Simulation summary

| Formula | Symmetry | Case | Theory | Remark | Result |
|---|---|---|---|---|---|
| SiHI3/TaSi2(10-12) (Si-terminated) | - | - | rev-vdW-DF2 | this method missed its lab check on binding energies | ΔG_ads (harmonic approximation, 200 °C, 10 Pa) 0.64 eV; ΔG_ads (harmonic approximation, 300 °C, 10 Pa) 0.90 eV; ΔG_ads (harmonic approximation, 400 °C, 10 Pa) 1.17 eV |
| clean monoclinic HfO2(-111) slab | - | C atom (bonded to H, O and 2 C) of intact adsorbed iPrOH, coverage 0.76 per nm² | r2SCAN+rVV10 | - | C–H bond length 1.10 Å; C–O bond length 1.45 Å; bond length d(C-C) 1.51 Å; z − z(top heavy atom of the adsorbate-free surface) 1.9 Å |
| a-Al2O3 slab with 7.2 surface OH per nm² | - | tricarbonyl(cycloheptatriene)molybdenum adsorbed on a full inhibitor layer of bis(dimethylamino)dimethylsilane (bound by SiMe2(NMe2)2 + H* → SiC4H12N* + C2H7N; 1.8 per nm²), 1.11 nm² cell | transition-state theory on ωB97M-V//r2SCAN+rVV10 | not checked against measurements; one patch of a glass that a learned potential made; the slab has a lower form; with estimated vibrations | Arrhenius E_a for molecular desorption at 250 °C 0.63 eV; 150 °C rate constant for desorption as the intact molecule, as log10(k/s⁻¹) 10.4; 250 °C rate constant for desorption as the intact molecule, as log10(k/s⁻¹) 11.9; 350 °C rate constant for desorption as the intact molecule, as log10(k/s⁻¹) 12.8 |
| amorphous InGaZnO4 | - | O atom (bonded to 3 In and 1 Zn; 3.17 Å from the defect) at an O vacancy (charge 0; the missing O was bonded to 1 In, 1 Ga and 1 Zn; nearest metals In at 1.6 Å, Ga at 1.7 Å, Zn at 2.2 Å, Zn at 3.0 Å and Ga at 3.6 Å) | r2SCAN meta-GGA | such values missed their lab check; a learned potential made the glass | ¹⁷O C_Q -2.73 MHz; electric-field-gradient (EFG) asymmetry η 0.66 |
| substitutional Al at the Si site 0.4 Å below the Sc-terminated ScSi(010) surface | - | axes c < a < b | rev-vdW-DF2 | this method missed its lab check on pure metals; run without spin, though it may be magnetic; reference state: run without spin, though it may be magnetic | E_segr from a like site at 5.4 Å depth to this site (negative if exothermic) -0.26 eV |
| (Y,Ce):ZrO2, tetragonal P42/nmc, 6.25% Y plus 3.12% Ce cation-site substitution with compensating vacancies on 1.56% of O sites | - | stress-free, one quasi-random Zr29Y2CeO63 cell | HSE06 hybrid DFT | not checked against measurements | calculated band gap E_g (counting any defect levels) 4.18 eV |
| In1 P1 | - | O substitutional on P | r2SCAN+rVV10 with HSE06 band edges | not converged with the cell's size; this method missed its lab check | (1+/0) donor level above the valence band 0.90 eV; (1+/0) donor level below the conduction band 0.51 eV; (0/1−) acceptor level above the valence band 1.25 eV; (0/1−) acceptor level below the conduction band 0.16 eV |
| amorphous oxide of In and Ga in the atomic ratio 3:1 | - | O atom (bonded to 1 In and 2 Ga at 1.86 to 2.14 Å), defect-free, quenched sample 2 | LAK on r2SCAN geometries | such values missed their lab check; a learned potential made the glass | ¹⁷O C_Q 6.06 MHz |
| Cu diffusion in bulk fcc Au | - | - | RPBE | the same calculation in r2SCAN missed its lab check | E_m(Cu_Au–V_Au) 0.49 eV |
| T-phase (P4mm) BaTiO3 (001) layer between two grounded Ir (001) contacts | - | 16 cation planes thick, ending in TiO2 below and BaO above, fcc Ir strained to fit the film, abrupt single-domain model, polarized away from the top interface | TASK on r2SCAN+rVV10 geometries | not checked against measurements; carriers spilled into the film in r2SCAN+rVV10, so barriers and fields reflect a pinned band edge, not the interface | out-of-plane internal field E_int in the film (positive if parallel to the polarization) -0.5 MV/cm |
| V + Au system (two neutral atoms in free space) | - | lowest electronic state found, the interaction energy over the bare nuclei's repulsion | scalar-relativistic r2SCAN | not checked against measurements; r2SCAN's free V atom has a configuration that isn't the lowest in CCSD(T) | Coulomb screening factor for atoms 1.6 Å apart 0.000530; Coulomb screening factor for atoms 1.8 Å apart 0.000123; Coulomb screening factor for atoms 2 Å apart -9.15e-05; Coulomb screening factor for atoms 2.2 Å apart -0.000205 |
| NiAl | Pm-3m | in shear on (110) along [1-11], other stresses relaxed | DFT (PBEsol) | - | shear stress based on instantaneous area at a shear strain γ of 21% 7.43 GPa; shear stress based on instantaneous area at a shear strain γ of 24.5% 8.25 GPa; shear stress based on instantaneous area at a shear strain γ of 28% 8.86 GPa; shear stress based on instantaneous area at a shear strain γ of 29.8% 9.14 GPa; shear stress based on instantaneous area at a shear strain γ of 31.5% 9.13 GPa; shear stress based on instantaneous area at a shear strain γ of 33.9% 9.25 GPa |
| bare Ru(0001) vs. a-SiO2 (4.1 OH/nm²) | - | initial uptake of bis(ethylcyclopentadienyl)ruthenium after the inhibitor hexamethyldisilazane (100 Pa; a full layer wherever it stays), precursor at 10 Pa | transition-state theory on r2SCAN+rVV10 (no better than guessing on published processes) | this method missed its lab check on sticking probabilities; first steps on ideal surfaces, not a film's selectivity; one patch of a glass that a learned potential made; the reference surface relaxed to a lower form; the slab has a lower form; this approach missed its lab check on selectivity; uptake on Ru(0001) is rough; uptake on SiO2 is rough | lg of the substrate-to-substrate uptake rate ratio, Ru(0001) divided by SiO2, T = 150 °C 46.5; lg of the substrate-to-substrate uptake rate ratio, Ru(0001) divided by SiO2, T = 250 °C 37.9 |
| polar orthorhombic Hf0.5Zr0.5O2 (space group Pca2_1) with 6.25% of the cations replaced by V and 3.12% of the anions replaced by N | - | stress-free, one quasi-random Hf15Zr15V2O62N2 cell, single domain, axis 1 the long one and 3 along the polarization as counted from fluorite | DFT (PBEsol) | not checked against measurements | C44 79 GPa; C55 72 GPa; C66 113 GPa |
| 4H-SiC | - | Fe interstitial, 4H polytype, charge +2, no free-carrier scattering, 1e20 defects/cm³, averaged over directions | r2SCAN + T-matrix and Boltzmann transport | this method missed its lab check on dopants that give free carriers; the defect's scattering is probably a little low | lattice thermal conductivity at 300 K with defect scattering from force-constant changes only (defect mass neglected) 328 W m⁻¹ K⁻¹ |
| the reaction Ti(CH3CH(CH3)O)3(CH3C(CH3)O)* → Ti(CH3CH(CH3)O)3* + CH3C(CH3)O* on N/Ti-terminated TiN(100) | - | - | harmonic transition-state theory on optB88-vdW//rev-vdW-DF2 | the same calculation in rev-vdW-DF2 missed its lab check on barriers | log10 of the rate constant of the forward reaction in s⁻¹ at 200 °C -1.2; log10 of the rate constant of the forward reaction in s⁻¹ at 300 °C 1.9; log10 of the rate constant of the forward reaction in s⁻¹ at 400 °C 4.0; log10(k_rev/s⁻¹) at 300 °C, per site at unit coverages 9.8 |